Computed values

## TiCo₆Pt₅ [Cmmm]
PBEsol results
magnetic moment: 0.81 μB/atom

## TiV₂NbO₈ [P2/m]
PBEsol results
magnetic moment: 0.25 μB/atom